1. V3C (Pnma): r2SCAN theoretical density 6.263 g cm⁻³, mean nearest-neighbour (NN) spacing 2.129 angstrom, lattice parameter a 5.468 angstrom, unit-cell parameter b 6.588 angstrom, c lattice constant 4.853 angstrom, d_min(V–any atom) 2.092 angstrom
2. NbVB6 (Cm), at the lattice parameters of MnVB6: HSE06 theoretical energy gap 0.00 eV
3. ordered Ta1.5Nb0.5O5 (Cm): vdW-DF3-opt2 theoretical energy gap 1.99 eV
4. Nb3MoN2 (P3m1): HSE06 mean atomic volume 13.1 Å^3/atom